InGaZnO4 in the amorphous phase, Zn atom (bonded to 4 O at 1.89 to 2.06 Å) (the lower in coupling of 2 such), pristine, quenched model 4
functional: HSE06 on r2SCAN geometries
remark: such values missed their lab check; a learned potential made the glass
quadrupole coupling C_Q of ⁶⁷Zn: -26.2 MHz

amorphous SiO2 film surface with an areal OH density of 4.1/nm², reaction [C4H9O3P]H* + MoO2Cl2 → [C4H9O3P]MoO2Cl* + HCl at a full inhibitor layer of butylphosphonic acid (bound by BuPO3H2 + OH* → PC4H10O3* + H2O; 3.4 per nm²), supercell area 1.45 nm², p_gas = 10 Pa
functional: transition-state theory on ωB97M-V//r2SCAN+rVV10
remark: not checked against measurements; a chelated product may be lower; one patch of a glass that a learned potential made; the slab has a lower form; with estimated vibrations
log10 of the net rate per site in s⁻¹, ignoring competing reactions (250 °C): 3.8
log10 of the net rate per site in s⁻¹, ignoring competing reactions (400 °C): 3.0
log10 of the net rate per site in s⁻¹, ignoring competing reactions (550 °C): 2.4